Simulation summary

amorphous In-Zn-O with In:Zn = 1:2, Zn atom (bonded to 5 O; 2.45 Å from the defect) at interstitial H (charge +1; as a hydroxyl; nearest metals Zn at 2.5 Å, Zn at 2.6 Å, Zn at 2.6 Å, Zn at 2.7 Å and Zn at 2.9 Å) | DFT (r2SCAN) (remark: not checked against measurements; a learned potential made the glass; without the cell's charged background, about 0.2 eV higher per unit of positive charge; with the core hole its sign may differ) | initial-state Zn 1s binding-energy shift (relative to its element's mean in the defect-free film): 0.03 eV | initial-state Zn 1s binding-energy shift (relative to the same atom without the defect): 0.10 eV
amorphous In-Zn-O with In:Zn = 1:3, Zn atom (with a share of the trapped electrons; neighbours O at 1.93 and 1.97 Å; nearest metal Zn at 2.37 Å; 1.53 Å from the defect) at an O vacancy with one H 3.2 Å away (charge -1; as H on metal; the missing O was bonded to 4 Zn; the metals nearest to the vacant site are Zn at 1.5 Å, Zn at 1.6 Å, Zn at 2.0 Å, Zn at 2.7 Å and Zn at 3.2 Å) | DFT (r2SCAN) (remark: not checked against measurements; a learned potential made the glass; it may ionize in a larger cell; metals trap two of the electrons, and in HSE06 such forms are almost never as stable as charge +1; without the cell's charged background, about 0.2 eV higher per unit of positive charge; with the core hole its sign may differ) | initial-state Zn 1s binding-energy shift (relative to its element's mean in the defect-free film): 0.93 eV | initial-state Zn 1s binding-energy shift (relative to the same atom without the defect): 0.64 eV
amorphous In-Zn-O with In:Zn = 1:5, Zn atom (neighbours O at 1.94, 1.96 and 2.03 Å; H at 1.70 Å; nearest metal Zn at 3.00 Å; 1.7 Å from the defect) at an O vacancy holding one H (charge -1; as H on metal; the missing O was bonded to 2 In and 2 Zn; nearest metals Zn at 1.8 Å, In at 2.3 Å, In at 2.4 Å, Zn at 2.7 Å and Zn at 3.6 Å) | DFT (r2SCAN) (remark: not checked against measurements; a learned potential made the glass; it may ionize in a larger cell; metals trap two of the electrons, and in HSE06 such forms are almost never as stable as charge +1; without the cell's charged background, about 0.2 eV higher per unit of positive charge; with the core hole its sign may differ) | initial-state Zn 1s binding-energy shift (relative to its element's mean in the defect-free film): 0.49 eV | initial-state Zn 1s binding-energy shift (relative to the same atom without the defect): 0.67 eV